Computed values

DFT-r2SCAN predicts that Sn₃InAu₄Ba₂ [P4̄m2] has a maximum ρλ over the transport axes of 25.1 ×10⁻¹⁶ Ω m².
DFT-r2SCAN predicts that Pd₂Mg₄Sr [P4₂/mnm] has a mean Sr Bader volume of 20.5 Å^3, a mean Mg Bader volume of 9.1 Å^3 and a mean Pd Bader volume of 48.1 Å^3.
DFT-r2SCAN gives Cu₄Ce₄Cs₂S₉ [C2/m] a saturation magnetization of 0.099 T and a spin polarization at EF of 99 %.
DFT-r2SCAN gives Zn₃PdY₃Ge₂ [P6̄2m] a V/N of 19.6 Å3/atom.
DFT-r2SCAN predicts that AlPd₂Ca [Pmmn] has a 450 nm reflectance of 48 %, a 550 nm reflectance of 61 %, a 633 nm reflectance of 70 % and a 650 nm reflectance of 72 %.
DFT-r2SCAN predicts that Pd₃MgLa₂As₄ [P4̄m2] has a DOS(EF) of 0.38 per eV per atom.
r2SCAN + spin-orbit coupling predicts that Ga₂InTlBr₈ [I4̄m2] has a valence-band spin-splitting energy of 0.00 meV, a k-linear spin-splitting coefficient of the valence band of 0.08 eV Å and a conduction-band spin splitting of 100 meV.
r2SCAN+U predicts that BiMn₃B₄O₁₂ [C2] has an effective density of states in the valence band at 300 K of 2.4e+20 cm^-3, an energy offset ΔE to the next same-spin valence band of 0.23 eV and an energy distance to the opposite-spin VBM of 0.08 eV.
DFT-r2SCAN predicts that Os₃Mo [P6₃/mmc] has an enthalpy of formation of -0.05 eV atom⁻¹.
DFT-r2SCAN gives Ta₃Se₄ [C2/m] a plasma frequency of 2.28 eV, a root-mean-square Fermi velocity of 3.05 ×10⁵ m/s, a λ × ρ0 of 31.0 ×10⁻¹⁶ Ω m², a minimum plasma frequency of 1.59 eV, a largest principal value of ωp of 2.93 eV and a ρλ along the most favorable axis of 19.3 ×10⁻¹⁶ Ω m².
DFT-r2SCAN gives ZnRh₈Y₃ [R3m] a σ_abs/V for a small spherical nanoparticle in water at λ = 400–700 nm of 14 μm²/μm³ and a σ_abs/V for a small spherical nanoparticle in water at λ = 700–1350 nm of 3.3 μm²/μm³.
DFT-r2SCAN gives AgLi₃H₄ [Pmn2₁] a distance to the convex hull of 48 meV/atom, an atomisation energy per atom of 2.42 eV atom⁻¹ and a density of 2.72 g/cm³.
r2SCAN+U predicts that Mo₂PuCsO₈ [P3̄m1] has a saturation magnetization of 0.22 T.
DFT-r2SCAN predicts that Al₂InLa₈ [Immm] has an enthalpy of formation of -0.26 eV atom⁻¹.
r2SCAN + spin-orbit coupling predicts that BaPb₂B₂O₆ [P3̄] has a valence-band spin-splitting energy of 0.00 meV, a k-linear spin-splitting coefficient of the valence band of 0.00 eV Å, a conduction-band spin splitting of 0.00 meV and a spin-splitting parameter α of the conduction band of 0.00 eV Å.
r2SCAN+rVV10 predicts that SnThLi₂Cl₈ [P1̄] has an average Li Bader charge of 0.90 e, an average Th Bader charge of 2.62 e, an average Sn Bader charge of 1.38 e and an average Cl Bader charge of -0.73 e.
DFT-r2SCAN gives InZn₂Mg₆ [Immm] a DOS(EF) of 0.34 per eV per atom.
r2SCAN+rVV10 gives C20H26N4 [P-1] a 2p orbital population per C atom (occupied states) of 2.9, a VBM-referenced center of mass of the occupied C 2p partial DOS of -4.27 eV, a 1s orbital population per H atom (occupied states) of 0.7, a VBM-referenced center of mass of the occupied H 1s partial DOS of -4.81 eV, a 2p orbital population per N atom (occupied states) of 3.2 and a VBM-referenced center of mass of the occupied N 2p partial DOS of -3.96 eV.
GW (G₀W₀@r2SCAN) predicts that Ge₂OF₂ [C2/m] has a calculated smallest valence-to-conduction band separation at the same k-point of 5.57 eV, a quasiparticle weight at the valence band maximum of 0.79, a quasiparticle residue at the bottom of the conduction band of 0.82, a calculated band-gap energy (incl. SOC) of 5.37 eV and a calculated spin-orbit-corrected direct band-gap energy of 5.57 eV.
DFT-r2SCAN predicts that Zn₂Pt₃W [P4/mmm] has an average W Bader charge of 0.99 e, an average Pt Bader charge of -0.73 e and an average Zn Bader charge of 0.61 e.
DFT-r2SCAN predicts that RbLiCu2(SO4)2(OH)·H2O [Cm] has a nearest-neighbour H–O distance of 0.96 Å, a nearest-neighbour S–O distance of 1.47 Å, a nearest-neighbour Li–O distance of 1.87 Å, a nearest-neighbour Cu–O distance of 1.93 Å and a nearest-neighbour Rb–O distance of 2.80 Å.
DFT-r2SCAN gives InPt₂La₂ [P4/mbm] an imaginary part of the dielectric constant due to interband transitions at 0.5 eV of 85, an imaginary part of the dielectric constant due to interband transitions at 0.75 eV of 55, an imaginary part of the dielectric constant due to interband transitions at 1 eV of 31, an imaginary part of the dielectric constant due to interband transitions at 1.25 eV of 17, an imaginary part of the dielectric constant due to interband transitions at 1.5 eV of 16 and an imaginary part of the dielectric constant due to interband transitions at 2 eV of 14.
r2SCAN+U predicts that TiMn₇Ca₇SrO₂₃ [P1] has a mean Sr Bader volume of 15.2 Å^3, a mean Ca Bader volume of 11.2 Å^3, a mean Mn Bader volume of 7.2 Å^3, a mean Ti Bader volume of 7.8 Å^3 and a mean O Bader volume of 12.1 Å^3.
DFT-r2SCAN gives ZrCoNiZn [F-43m] (remark: metallic, and in good metals electrons carry most of the heat) a ratio of bulk modulus to shear modulus of 2.37, a speed of sound (longitudinal) of 5.38 km s⁻¹, a shear sound velocity of 2.80 km s⁻¹, an average speed of sound of 3.13 km s⁻¹, a Debye temp. of 387 K and a theoretical minimum κL of 1.1 W/m·K.